## D8m pentamolybdenum trisilicide
LDA results
density of states within about 0.4 eV of the Fermi level: 0.635 states/eV per atom

## RuIrO<sub>4</sub> (Cmmm, #65), -1.5% biaxial strain in the (100) plane, {110} in the parent tetragonal cell
LAK results
density of states within about 0.4 eV of the Fermi level: 0.459 states/eV per atom

## ZrTiN2 (P4/mmm), neutral N vacancy (next to 2 Ti and 4 Zr), 32-atom cell
PBEsol results
density of states within about 0.4 eV of the Fermi level: 0.423 states/eV per atom

## HfZrCN (R3m, #160), point defect Mo<sub>Hf</sub>, site fraction 1/7
revPBE results
density of states within about 0.4 eV of the Fermi level: 0.232 states/eV per atom

## NbWSe<sub>2</sub>Te<sub>2</sub> (P3m1, #156), point defect W<sub>Te</sub>[0] (next to 3 W), 24-atom supercell
rev-vdW-DF2 results
density of states within about 0.4 eV of the Fermi level: 0.610 states/eV per atom

## B1 scandium(III) nitride, point defect O<sub>i</sub>[0], 32-atom supercell
PBE results
remark: doubtful: the average over energy may be far from the value at the Fermi level itself, and can even change the other way
density of states within about 0.4 eV of the Fermi level: 0.019 states/eV per atom

## HfNbCN (R3m, #160), point defect Zr<sub>Hf</sub>, Zr doping level: 14.3%
PBE results
density of states within about 0.4 eV of the Fermi level: 0.327 states/eV per atom

## La<sub>2</sub>YS<sub>3</sub> (Immm, #71)
revTPSS results
density of states within about 0.4 eV of the Fermi level: 0.507 states/eV per atom

## GeSiCSn (P3m1), neutral Sn-on-Ge antisite, 36-atom cell
PBE results
density of states within about 0.4 eV of the Fermi level: 0.108 states/eV per atom

## IrCo2Ni3Al6 (I4/mmm), neutral Al vacancy (14-fold site), 24-atom cell
LAK results
density of states within about 0.4 eV of the Fermi level: 0.316 states/eV per atom
spin polarisation near the Fermi level: 2.24 %

## TiVGe<sub>4</sub> (F222, #22), point defect Nb<sub>V</sub>, site fraction 1/6
PBEsol results
density of states within about 0.4 eV of the Fermi level: 0.450 states/eV per atom

## C14 TiFe<sub>2</sub>, point defect Mn<sub>Ti</sub>, Mn doping level: 25%
RPBE results
remark: doubtful
density of states within about 0.4 eV of the Fermi level: 1.008 states/eV per atom
spin polarisation near the Fermi level: -0.71 %
net spin moment of the cell: 14.13 μB
largest spin moment on one atom: 3.226 μB

## Laves phase KBi<sub>2</sub>
SCAN results
remark: doubtful: the k-mesh, or the interpolation on it, may be too coarse
density of states within about 0.4 eV of the Fermi level: 0.267 states/eV per atom

## Hf3Si3P8 (Imm2), neutral P interstitial, 28-atom cell
PBE results
density of states within about 0.4 eV of the Fermi level: 0.358 states/eV per atom

## TiCuAl<sub>4</sub> (Cmmm, #65), point defect Al<sub>Cu</sub>[0], 24-atom supercell
r2SCAN results
density of states within about 0.4 eV of the Fermi level: 0.471 states/eV per atom

## shandite-type Rh<sub>3</sub>Sn<sub>2</sub>S<sub>2</sub>, point defect Bi<sub>S</sub>, site fraction 1/8
r2SCAN results
remark: doubtful
density of states within about 0.4 eV of the Fermi level: 0.428 states/eV per atom

## WMoN2 (P63/mmc), neutral Mo-on-W antisite, 32-atom cell
PBEsol results
density of states within about 0.4 eV of the Fermi level: 0.404 states/eV per atom

## HfZrMo4 (F-43m)
AM05 results
density of states within about 0.4 eV of the Fermi level: 0.605 states/eV per atom

## Pd6ZnPb (P4/mmm), Ag substituting for Pb, 1 in 4
r2SCAN results
density of states within about 0.4 eV of the Fermi level: 0.806 states/eV per atom

## Ta<sub>6</sub>C<sub>2</sub>N (P312, #149), point defect V<sub>C</sub>[0] (site 1 of 2), 27-atom supercell
PBEsol results
density of states within about 0.4 eV of the Fermi level: 0.426 states/eV per atom

## Pt3Ni5Si8 (Pm), neutral Si interstitial, 32-atom cell
r2SCAN results
density of states within about 0.4 eV of the Fermi level: 0.281 states/eV per atom

## L21 LaCu<sub>2</sub>In
r2SCAN results
density of states within about 0.4 eV of the Fermi level: 0.383 states/eV per atom

## Pt<sub>3</sub>Ni<sub>5</sub>Si<sub>4</sub> (P3m1, #156)
PW91 results
density of states within about 0.4 eV of the Fermi level: 0.419 states/eV per atom

## In<sub>2</sub>PSb (R3m, #160), point defect Sn<sub>Sb</sub>, site fraction 1/7
PBEsol results
density of states within about 0.4 eV of the Fermi level: 0.149 states/eV per atom